Simulation summary

Q: What does DFT (PBEsol) give for LiSSbSe (space group Pm) (+1.5% shear strain between [001] and [010])?
A: The mean NN distance is 2.549 Å, the shortest Sb nearest-neighbour distance is 2.387 Å and the maximum first-shell Sb–neighbour separation r<sub>max</sub> is 2.387 Å.

Task: estimate the r2SCAN meta-GGA result for Ca<sub>4</sub>Po<sub>3</sub>Te (space group Pm-3m) (+3.6% biaxial strain in the (001) plane, other dimensions held).
Answer: mean NN distance 3.250 Å, shortest Ca nearest-neighbour distance 3.250 Å and maximum first-shell Ca–neighbour separation r<sub>max</sub> 3.367 Å

Q: What does r2SCAN+D3(BJ) give for In4S3SeTe2 (space group R3m) (on the lattice of Sb4S3SeTe2)?
A: The mean NN distance is 2.735 Å and the In-site bond distance averaged over the first neighbor shell is 2.797 Å.

Q: What does r2SCAN meta-GGA give for Al<sub>6</sub>InP<sub>7</sub> (space group Imm2) (on the lattice of InGa6P7)?
A: The mean NN distance is 2.372 Å and the ⟨d<sub>NN</sub>⟩ (Al site, 4-fold coordination) is 2.368 Å.

Q: What does HSE06 hybrid DFT give for I<sub>6</sub>InNa<sub>2</sub>Y (space group R3) (on the lattice of Na2InBiI6)?
A: The mean NN distance is 3.120 Å and the ⟨d<sub>NN</sub>⟩ (Y site, 6-fold coordination) is 3.045 Å.

Q: What does r2SCAN meta-GGA give for CaCu<sub>4</sub>P<sub>2</sub> (space group R-3m) (on the lattice of CaCu4As2)?
A: The mean NN distance is 2.456 Å and the ⟨d<sub>NN</sub>⟩ (P site, 4-fold coordination) is 2.383 Å.

Q: What does r2SCAN meta-GGA give for Al<sub>2</sub>As<sub>2</sub>Ga<sub>3</sub>P<sub>3</sub> (space group Imm2) (on the lattice of In3Al2P3As2)?
A: The mean NN distance is 2.504 Å and the ⟨d<sub>NN</sub>⟩ (Ga site, 4-fold coordination) is 2.523 Å.

Q: What does HSE06 hybrid DFT give for AgTlTe (space group Pnma) (+1.6% biaxial strain in the (001) plane, other dimensions held)?
A: The mean NN distance is 3.041 Å, the shortest Te nearest-neighbour distance is 2.850 Å and the maximum first-shell Te–neighbour separation r<sub>max</sub> is 3.166 Å.